Relaxed structures from a DFT study of S on As's site next to a vacancy of In in InGaAs2 (P-4m2); In and Ga in alternate (001) planes (the real alloy is mostly random)

They can include metastable forms, forms that only their symmetry keeps from distorting, and reference structures, such as a clean host or a free molecule. Many lattices were held, and may come from another functional. Learned potentials proposed many of the starting structures, and made any amorphous part.

A supercell with the defect (31 As, 16 Ga, 15 In and 1 S atoms, charge -2), relaxed in r2SCAN:
63
Lattice="8.306 -8.306 0 8.306 8.306 0 0 0 11.8449" pbc="T T T"
In 4.152 0.027 0.003
In 8.3 4.164 0.011
In 8.326 -8.114 0.12
In 8.33 -0.167 0.105
As 8.328 -2.45 1.384
As 8.317 -5.879 1.471
As 4.212 -2.067 1.594
As 12.447 -2.087 1.595
As 8.314 2.044 1.569
As 4.134 2.107 1.601
As 12.519 2.084 1.588
As 8.315 6.271 1.578
Ga 6.368 -6.248 2.911
Ga 10.283 -6.24 2.905
Ga 2.093 -2.09 2.943
Ga 6.39 -2.109 2.88
Ga 10.276 -2.116 2.873
Ga 6.23 2.056 2.945
Ga 10.4 2.058 2.938
Ga 6.23 6.217 2.947
As 6.229 -4.168 4.308
As 10.399 -4.166 4.322
As 2.077 -0.007 4.322
As 6.236 -0.037 4.3
As 10.381 -0.037 4.298
As 14.545 -0.012 4.32
As 6.233 4.137 4.318
As 10.384 4.135 4.314
In 8.304 -8.273 5.943
In 4.165 -4.138 5.908
In 8.306 -4.143 5.903
In 12.463 -4.14 5.934
In 4.164 0.023 5.919
In 8.303 -0.006 5.922
In 12.458 -0.004 5.91
In 8.306 4.169 5.927
As 4.141 -2.07 7.524
As 8.313 -2.091 7.542
As 12.458 -2.065 7.539
As 4.15 2.087 7.541
As 8.31 2.079 7.524
As 12.445 2.086 7.514
As 8.311 6.245 7.536
As 8.317 -6.187 7.556
Ga 6.21 -6.178 8.883
Ga 6.214 -2.121 8.885
Ga 14.535 -2.054 8.908
Ga 2.074 -2.041 8.919
Ga 10.379 2.047 8.905
Ga 6.232 2.054 8.898
Ga 10.401 -6.087 8.99
Ga 10.394 -2.198 8.968
S 6.206 -4.153 10.181
As 10.398 4.148 10.247
As 2.055 0.043 10.269
As 6.262 -0.043 10.279
As 10.362 -0.034 10.252
As 14.57 0.049 10.283
As 6.199 4.149 10.269
As 10.058 -4.128 10.444
In 4.207 -4.138 11.816
In 12.307 -4.14 11.776
In 12.452 -0.002 11.839

A supercell with the defect (31 As, 16 Ga, 15 In and 1 S atoms, charge -2), relaxed in HSE06:
63
Lattice="8.306 -8.306 0 8.306 8.306 0 0 0 11.8449" pbc="T T T"
In 4.151 0.028 0.004
In 8.299 4.164 0.011
In 8.325 -8.116 0.12
In 8.328 -0.17 0.106
As 8.331 -2.454 1.381
As 8.318 -5.876 1.466
As 4.211 -2.067 1.591
As 12.449 -2.086 1.593
As 8.313 2.043 1.566
As 4.134 2.107 1.6
As 12.518 2.085 1.585
As 8.316 6.271 1.576
Ga 6.37 -6.246 2.91
Ga 10.281 -6.238 2.906
Ga 2.093 -2.088 2.945
Ga 6.392 -2.107 2.878
Ga 10.278 -2.113 2.875
Ga 6.231 2.057 2.947
Ga 10.398 2.059 2.937
Ga 6.232 6.219 2.949
As 6.231 -4.165 4.312
As 10.4 -4.164 4.327
As 2.077 -0.004 4.326
As 6.238 -0.036 4.304
As 10.381 -0.035 4.303
As 14.546 -0.009 4.324
As 6.233 4.138 4.324
As 10.384 4.137 4.318
In 8.305 -8.274 5.944
In 4.165 -4.141 5.906
In 8.307 -4.144 5.905
In 12.462 -4.141 5.935
In 4.164 0.022 5.917
In 8.304 -0.006 5.923
In 12.458 -0.005 5.909
In 8.307 4.167 5.926
As 4.141 -2.071 7.517
As 8.314 -2.091 7.539
As 12.457 -2.065 7.535
As 4.151 2.085 7.537
As 8.311 2.079 7.521
As 12.445 2.084 7.509
As 8.31 6.244 7.532
As 8.318 -6.189 7.553
Ga 6.21 -6.179 8.883
Ga 6.213 -2.121 8.882
Ga 14.535 -2.055 8.907
Ga 2.075 -2.044 8.917
Ga 10.38 2.047 8.904
Ga 6.233 2.054 8.899
Ga 10.403 -6.09 8.99
Ga 10.395 -2.198 8.97
S 6.194 -4.152 10.177
As 2.056 0.042 10.272
As 6.261 -0.043 10.282
As 10.362 -0.033 10.257
As 14.569 0.049 10.286
As 6.198 4.15 10.273
As 10.397 4.148 10.251
As 10.059 -4.129 10.449
In 4.204 -4.139 11.815
In 12.307 -4.14 11.778
In 12.451 -0.002 11.84

A supercell with the defect (31 As, 16 Ga, 15 In and 1 S atoms, charge -2), relaxed in PBEsol:
63
Lattice="8.306 -8.306 0 8.306 8.306 0 0 0 11.8449" pbc="T T T"
In 4.152 0.03 0.003
In 8.296 4.168 0.016
In 8.324 -8.086 0.126
In 8.329 -0.19 0.107
As 8.348 -2.514 1.349
As 8.321 -5.825 1.465
As 4.219 -2.065 1.594
As 12.455 -2.085 1.596
As 8.316 2.033 1.561
As 4.135 2.111 1.603
As 12.523 2.086 1.587
As 8.32 6.288 1.572
Ga 6.372 -6.246 2.908
Ga 10.283 -6.237 2.905
Ga 2.096 -2.09 2.942
Ga 6.406 -2.129 2.862
Ga 10.283 -2.132 2.863
Ga 6.235 2.048 2.944
Ga 10.401 2.052 2.934
Ga 6.239 6.217 2.948
As 6.228 -4.17 4.31
As 10.404 -4.168 4.327
As 6.238 -0.054 4.288
As 10.38 -0.05 4.289
As 2.075 -0.003 4.322
As 14.548 -0.01 4.319
As 6.232 4.133 4.316
As 10.383 4.133 4.311
In 4.16 -4.134 5.907
In 8.307 -4.14 5.904
In 12.467 -4.137 5.94
In 4.166 0.027 5.916
In 8.302 -0.006 5.918
In 12.456 -0.005 5.907
In 8.305 4.172 5.924
In 8.303 -8.262 5.95
As 4.137 -2.066 7.522
As 8.313 -2.089 7.545
As 12.452 -2.063 7.545
As 4.147 2.09 7.548
As 8.31 2.08 7.52
As 12.443 2.088 7.51
As 8.308 6.249 7.536
As 8.321 -6.176 7.566
Ga 6.205 -6.171 8.886
Ga 6.209 -2.128 8.885
Ga 14.533 -2.053 8.911
Ga 2.07 -2.042 8.921
Ga 6.234 2.05 8.898
Ga 10.377 2.044 8.902
Ga 10.402 -6.079 9.005
Ga 10.389 -2.204 8.978
S 6.214 -4.151 10.191
As 10.392 4.145 10.246
As 2.051 0.048 10.274
As 6.264 -0.046 10.282
As 10.357 -0.036 10.253
As 14.571 0.055 10.287
As 6.194 4.147 10.272
As 10.026 -4.122 10.48
In 4.202 -4.136 11.81
In 12.303 -4.138 11.776
In 12.448 -0.001 11.838

A supercell with the defect (31 As, 16 Ga, 15 In and 1 S atoms, charge -2), relaxed in RPBE:
63
Lattice="8.306 -8.306 0 8.306 8.306 0 0 0 11.8449" pbc="T T T"
In 4.151 0.031 0.002
In 8.296 4.169 0.013
In 8.323 -8.081 0.136
In 8.33 -0.196 0.118
As 8.343 -2.549 1.311
As 8.315 -5.796 1.434
As 4.22 -2.064 1.598
As 12.454 -2.089 1.593
As 8.317 2.033 1.56
As 4.134 2.114 1.602
As 12.524 2.087 1.589
As 8.32 6.289 1.573
Ga 6.418 -2.138 2.848
Ga 10.27 -2.142 2.845
Ga 6.38 -6.246 2.9
Ga 10.271 -6.235 2.89
Ga 2.098 -2.09 2.943
Ga 6.235 2.047 2.943
Ga 10.403 2.05 2.934
Ga 6.237 6.216 2.948
As 6.227 -4.172 4.306
As 10.404 -4.171 4.322
As 6.246 -0.062 4.278
As 10.377 -0.06 4.278
As 2.073 0.001 4.316
As 14.549 -0.009 4.317
As 6.232 4.132 4.317
As 10.383 4.131 4.311
In 4.161 -4.133 5.909
In 8.307 -4.139 5.903
In 12.466 -4.134 5.941
In 4.172 0.029 5.909
In 8.306 -0.005 5.917
In 12.45 -0.004 5.907
In 8.305 4.177 5.926
In 8.305 -8.257 5.952
As 4.143 -2.064 7.526
As 8.317 -2.087 7.547
As 8.309 2.082 7.52
As 12.447 2.09 7.516
As 8.309 6.251 7.538
As 8.326 -6.174 7.571
As 12.445 -2.063 7.553
As 4.142 2.09 7.552
Ga 6.214 -6.168 8.897
Ga 6.218 -2.128 8.895
Ga 14.532 -2.051 8.913
Ga 2.074 -2.041 8.923
Ga 10.377 2.045 8.903
Ga 6.233 2.05 8.899
Ga 10.401 -6.072 9.019
Ga 10.384 -2.212 8.992
S 6.253 -4.149 10.223
As 10.398 4.146 10.247
As 2.047 0.046 10.275
As 6.268 -0.043 10.284
As 10.353 -0.034 10.253
As 14.575 0.053 10.29
As 6.189 4.147 10.27
As 9.986 -4.123 10.507
In 4.213 -4.134 11.813
In 12.291 -4.138 11.765
In 12.447 0 11.837
